DFT results

CdGaAsS (R3m, no. 160) by PBEsol, with HSE06's band energies → weighted mobility of electrons 86 cm² V⁻¹ s⁻¹, electron mobility along the c axis of a tetragonal, trigonal or hexagonal crystal 2300 cm² V⁻¹ s⁻¹